DFT results

formula & space group & case & method & mean outward displacement of first-shell atoms from the defect site [angstrom] & largest atomic shift in the host crystal [angstrom] \\
\hline
ZnPS3 & C2/m & neutral S-on-P antisite, 30-atom cell & PBE+D3(BJ) & 0.094 & 0.197 \\